{"compound": "Pb₄ZrTi₃O₁₂", "space_group": "#107", "method": "r2SCAN meta-GGA", "highest polar LO phonon frequency [cm^-1]": 835}
{"compound": "NiCN2", "space_group": "P63/mmc", "method": "r2SCAN and HSE06", "highest polar LO phonon frequency [cm^-1]": 2218}
{"compound": "Cs3V2Cl9", "space_group": "P63/mmc", "method": "r2SCAN+U+rVV10 and HSE06", "highest polar LO phonon frequency [cm^-1]": 374}
{"compound": "CaMoO₄", "space_group": "#12", "method": "r2SCAN meta-GGA", "remark": "has imaginary modes", "highest polar LO phonon frequency [cm^-1]": 997}
{"compound": "Ba2CrTaO6", "space_group": "Fm-3m", "method": "r2SCAN+U and HSE06", "highest polar LO phonon frequency [cm^-1]": 701}
{"compound": "half-Heusler CePdBi", "method": "r2SCAN+rVV10 and HSE06", "highest polar LO phonon frequency [cm^-1]": 142}
{"compound": "zircon-type CaCrO₄", "method": "r2SCAN meta-GGA", "highest polar LO phonon frequency [cm^-1]": 1025}
{"compound": "Cs3CoBr5", "space_group": "I4/mcm", "method": "r2SCAN+U+rVV10 and HSE06", "highest polar LO phonon frequency [cm^-1]": 256}
{"compound": "Hf₃O₃N₂", "space_group": "#63", "method": "r2SCAN meta-GGA", "highest polar LO phonon frequency [cm^-1]": 780}
{"compound": "Li4RuH6", "space_group": "R-3c", "method": "r2SCAN meta-GGA", "highest polar LO phonon frequency [cm^-1]": 1617}
{"compound": "K2Ga2O(BO3)2", "space_group": "P321", "method": "r2SCAN meta-GGA", "highest polar LO phonon frequency [cm^-1]": 1371}
{"compound": "CaMn2P2", "space_group": "P-3m1", "method": "r2SCAN and PBEsol+U", "highest polar LO phonon frequency [cm^-1]": 346}